First-principles data

Formula; Space group; Method; Remark; ΔH_f [eV atom⁻¹]; observed
Cu2Au; Immm; rMS-RPBEl; doubtful: it includes the strain energy of another functional's geometry; -0.06; -
HfNb3C4; Pm-3m; OFR2; -; -0.82; -
PbSi6C; P3m1; HSE06; -; 0.51; -
Zr2InMg; P4/mmm; r²SCAN+SOC; -; -0.18; -
KSrMgIn; F-43m; BEEF-vdW; -; 0.00; -
YScO4; Cm; PBEsol; -; -3.00; -
GaSnSb; P-3m1; SevenNet-l3i5 (machine-learned potential); -; -0.04; -
chalcopyrite CdSnP2; -; r2SCAN; -; -0.18; formation enthalpy -89.8 kJ/mol